Simulation summary

We ran RPBE on rescaled r2SCAN geometries on a free-standing 1.07 nm thick (100) film of Cu in Fm-3m (6 atomic layers) (remark: not checked against measurements) and found that its per-atom excess energy E_exc vs. bulk (0 K) is 0.171 eV per atom and its excess energy normalized by the nominal surface area at 0 K is 1.22 J/m2.